Computed values

[DD-r2SCANH with spin-orbit coupling] YLu2O3F3 (space group P-3m1, #164): bandgap difference (lowest direct − fundamental, DD-r2SCANH) = 0.00 eV
[DD-r2SCANH with spin-orbit coupling] Zn4TeS3 (space group I-42m): bandgap difference (lowest direct − fundamental, DD-r2SCANH) = 0.00 eV
[DD-r2SCANH with spin-orbit coupling] LuCl3 (space group R-3, #148): bandgap difference (lowest direct − fundamental, DD-r2SCANH) = 0.26 eV
[DD-r2SCANH with spin-orbit coupling] RbAlSe2O8 (space group C2/m, #12): bandgap difference (lowest direct − fundamental, DD-r2SCANH) = 0.28 eV
[DD-r2SCANH with spin-orbit coupling] cubic PbCsCl3 (space group Pm-3m, #221): bandgap difference (lowest direct − fundamental, DD-r2SCANH) = 0.00 eV
[DD-r2SCANH with spin-orbit coupling] NaCsF2 (space group P4/nmm, #129): bandgap difference (lowest direct − fundamental, DD-r2SCANH) = 0.17 eV
[DD-r2SCANH with spin-orbit coupling] Zn2P2S6 (space group C2/m, #12): bandgap difference (lowest direct − fundamental, DD-r2SCANH) = 0.32 eV
[DD-r2SCANH with spin-orbit coupling] RhCuK2Cl6 (space group Fm-3m, #225): bandgap difference (lowest direct − fundamental, DD-r2SCANH) = 0.53 eV
[DD-r2SCANH with spin-orbit coupling] chalcopyrite AlCuTe2: bandgap difference (lowest direct − fundamental, DD-r2SCANH) = 0.02 eV
[DD-r2SCANH] cristobalite-type BPO4 (space group I-4, #82): bandgap difference (lowest direct − fundamental, DD-r2SCANH) = 0.25 eV
[DD-r2SCANH with spin-orbit coupling] ZnLi2I4 (space group I-4, #82): bandgap difference (lowest direct − fundamental, DD-r2SCANH) = 0.00 eV
[DD-r2SCANH] pentahydrite (MgSO4·5H2O): bandgap difference (lowest direct − fundamental, DD-r2SCANH) = 0.05 eV
[DD-r2SCANH with spin-orbit coupling] Ba3SiO5 (space group I4/mcm, #140): bandgap difference (lowest direct − fundamental, DD-r2SCANH) = 0.03 eV
[DD-r2SCANH with spin-orbit coupling] VCuK2S4 (space group Fddd, #70): bandgap difference (lowest direct − fundamental, DD-r2SCANH) = 0.21 eV
[DD-r2SCANH with spin-orbit coupling] SrBa2Cl6 (space group P-62m, #189): bandgap difference (lowest direct − fundamental, DD-r2SCANH) = 0.00 eV
[DD-r2SCANH with spin-orbit coupling] RbBe2BO3F2 (space group R-3c, #167): bandgap difference (lowest direct − fundamental, DD-r2SCANH) = 0.00 eV